First-principles data

At the r²SCAN level, a K-on-Sr substitution in SrPt3P [C2/m] (1 in 6) (remark: doubtful: the cells may differ in a second way, such as a distortion that only some of them made, so their differences needn't come from the stated change) shows a ΔE_sub of 2.23 eV.
According to r²SCAN, a Cl-on-Br substitution in cubic CsYbBr3 (1 in 24) has a ΔE_sub of -0.39 eV.
At the r²SCAN+SOC level, a Cu-on-Ag substitution (next to 10 Ag and 2 Sn) in Ag5Sn [R32] (1 in 20) (remark: doubtful: it includes the strain energy of another functional's geometry) shows a ΔE_sub of 0.38 eV.
According to GGA-PBEsol, an Al-on-Si substitution in Co3Si [P63/mmc] (1 in 6) (remark: doubtful: the cells may be in different spin or electronic states, so their differences needn't come from the stated change) has a ΔE_sub of 1.09 eV.
According to r²SCAN, an Ag-on-Pd substitution (4-fold site) in Sc2IrPd3Si4 [C222] (1 in 9) has a ΔE_sub of 1.99 eV.
According to HSE, a P-on-O substitution (site 1 of 2) in hexagonal BaTiO3 (1 in 18) has a ΔE_sub of 7.06 eV.
According to GGA-PBEsol, an In-on-Al substitution in Ta2AuAl [P4/mmm] (1 in 8) has a ΔE_sub of 1.30 eV.
According to r²SCAN, Ti substituting for Ga in zinc-blende GaAs [F-43m] (1 in 16) has a ΔE_sub of 0.60 eV.
At the vdW-DF3-opt1 level, an In-on-Pd substitution in MoPd2 [I4/mmm] (1 in 18) (remark: doubtful: it includes the strain energy of another functional's geometry) shows a ΔE_sub of 0.07 eV.
At the GGA-PBEsol level, an Ag-on-Pt substitution in CoPt4 [C2/m] (1 in 24) shows a ΔE_sub of 0.47 eV.
According to r²SCAN+rVV10, a W-on-Ta substitution in SbTaO4 [Pnna] (1 in 8) (remark: doubtful: it includes the strain energy of another functional's geometry) has a ΔE_sub of 3.63 eV.
According to PET-MAD-S 1.6+D3(BJ) (machine-learned potential), a Mo-on-Si substitution in orthorhombic SiSe2 [Ibam] (1 in 12) has a ΔE_sub of 1.65 eV.
At the PET-MAD-S 1.6 (machine-learned potential) level, a Sc-on-Y substitution in YRhSb [F-43m] (1 in 8) shows a ΔE_sub of 0.12 eV.
At the PET-OMat-S (machine-learned potential) level, an Ir-on-Zn substitution in wurtzite-stannite Cu2ZnGeS4 [Pmn21] (1 in 4) shows a ΔE_sub of 2.82 eV.
According to PET-MAD-S 1.6 (machine-learned potential), Sb substituting for Te (next to 4 Tl and 2 Zr) in Tl4ZrTe4 [C2/m] (1 in 12) has a ΔE_sub of 1.39 eV.
According to PET-OMAD-S (machine-learned potential), a S-on-Sb substitution (site 2 of 2) in In2PSb [P1] (1 in 9) has a ΔE_sub of -0.77 eV.
According to r²SCAN, a Ni-on-Cu substitution in Cu3Ge [P63/mmc] (1 in 18) has a ΔE_sub of -0.28 eV.
According to GGA-PBEsol, an Al-on-Si substitution (site 6 of 14) in GeSi7 [P1] (1 in 28) (remark: doubtful) has a ΔE_sub of 0.74 eV.
At the r²SCAN+SOC level, a Nb-on-Ti substitution in TiIr3 [P63/mmc] (1 in 6) shows a ΔE_sub of 0.20 eV.
According to PET-MAD-S 1.6 (machine-learned potential), a Ba-on-Sr substitution in Sr2PdCuAs2 [P-6m2] (1 in 8) has a ΔE_sub of 0.15 eV.
According to HSE, Hg substituting for Ag in AgBiF5 [C2/c] (1 in 4) has a ΔE_sub of -1.16 eV.
At the GGA-PBEsol level, Cd substituting for Au in Na3AuO2 [P42/mnm] (1 in 8) shows a ΔE_sub of 0.85 eV.
At the SOGGA level, an In-on-Si substitution in Zr2Ti2GeSi [P4mm] (1 in 4) shows a ΔE_sub of 2.35 eV.
According to r²SCAN+rVV10, Fe substituting for Mn in MnAlF5 [Cmcm] (1 in 6) (remark: doubtful: it includes the strain energy of another functional's geometry) has a ΔE_sub of 1.67 eV.